Computed values

| Formula | Space group | Case | Theory | Calculated minimum vertical band gap [eV] |
|---|---|---|---|---|
| Mg6SSe2Te3 | Pm | - | HSE | 2.825 |
| MgCdZn4Se2Te4 | C222 | +2.4% shear strain between [100] and [010] | DD-RSH-CAM | 2.380 |
| Ba2HgO2Cl2 | C2/m | lattice parameters set to Sr2HgO2Cl2 values | HSE | 5.486 |
| Sc3In2GaN6 | P3m1 | applied [1-100]–[0001] shear of +1.12% | GGA-PBEsol | 1.270 |